{"compound": "SiC", "space_group": "F-43m", "system": "C vacancy at the Si core of the 90° Shockley partial, Burgers vector 1/6⟨112⟩, line along ⟨110⟩, glide plane (111), core structure: glide set, with the double-period reconstruction, one defect per 12.3 Å of line", "method": "HSE06 on r2SCAN geometries", "remark": "not checked against measurements", "most stable charge state (at the core, Fermi level at mid-gap) [e]": 2, "most stable charge state (in the bulk, Fermi level at mid-gap) [e]": 2, "transition level above the bulk valence band (+2/+1, at the core) [eV]": 1.13, "transition level above the bulk valence band (+1/0, at the core) [eV]": 1.22, "transition level above the bulk valence band (+2/+1, in the bulk) [eV]": 1.75, "transition level above the bulk valence band (+1/0, in the bulk) [eV]": 1.82}